First-principles data

| formula | symmetry | system | method | remark | typical distance from Cl to the nearest Cl [Å] | typical distance from Cl to the nearest N [Å] | typical distance from Cl to the nearest Ta [Å] | typical distance from N to the nearest N [Å] | typical distance from N to the nearest Ta [Å] | typical distance from Ta to the nearest Ta [Å] |
|---|---|---|---|---|---|---|---|---|---|---|
| TaN (tantalum nitride) | Fm-3m | randomly distributed Cl_N substitutional defects, 6% of N sites, equivalent to 2.9 per 100 total lattice sites | DFT-PBEsol | the perfect host distorts too | 4.00 | 2.88 | 2.51 | 2.87 | 2.16 | 2.80 |